[r2SCAN] SmAg2Si2 (space group I4/mmm): shortest Si–Si bond length = 2.30 angstrom, Ag–Si nearest-neighbor distance = 2.59 angstrom, Sm–Si nearest-neighbor distance = 3.18 angstrom
[HSE06] TiSnNbO6 (space group P-31c): calculated band gap = 0.00 eV